Task: estimate the rev-vdW-DF2 result for adsorbed SiH₃OH on Mo(111).
Answer: d_min(O–Mo), adsorbate O to surface Mo 2.25 Å, d_min(Si–Mo), adsorbate Si to surface Mo 2.50 Å, d_min(H–Mo), adsorbate H to surface Mo 1.86 Å, r(O–H) within the adsorbate 0.97 Å, r(O–Si) within the adsorbate 1.76 Å and longest intra-adsorbate Si-H bond length 1.81 Å

Q: What does rev-vdW-DF2 give for the OH/β-Mo₂N(001) adsorption system, bare surface (intact molecule, surface coverage 0.69 nm^-2) (remark: the surface is metastable, as it has a lower form)?
A: The d_min(O_ads-Mo_surf) is 1.95 Å.